Simulation summary

hexagonal Laves phase HfAl2, (11-22) surface plane; DFT-PBEsol; surface energy 1.83 J/m2
CsAc3SbAsTe2 [P2/m], (1 0 1) surface plane; r2SCAN+rVV10; surface energy 0.50 J/m2
Lu2Sc4WN8 [Imm2], (0 1 0) surface plane; DFT (r2SCAN); surface energy 1.09 J/m2
Ba4Ag3Si20 [R3c], (11-20) surface plane; DFT (r2SCAN); surface energy 0.89 J/m2
ScHf7N10 [P1], (1 -1 0) surface plane; DFT (r2SCAN); surface energy 1.51 J/m2
SiSe2 [I-42d], (1 0 0) surface plane; r2SCAN+rVV10; surface energy 0.81 J/m2
HgCdSeS [R3m], (02-21) surface; r2SCAN+rVV10; surface energy 0.50 J/m2
Ag2HgI4 [P2/m], (0 0 1) surface plane; r2SCAN+rVV10; surface energy 0.11 J/m2
LaY5W4Sb2O24 [P2], (0 1 3) surface plane; DFT (r2SCAN); surface energy 0.73 J/m2
PtBe [P213], (1 1 0) surface plane; DFT (r2SCAN); surface energy 1.84 J/m2
C2H6ON2 [P21/c], (0 1 0) surface plane; r2SCAN+rVV10; surface energy 0.18 J/m2
Ti2CBi [P63/mmc], (0001) surface plane; r2SCAN+rVV10; surface energy 1.01 J/m2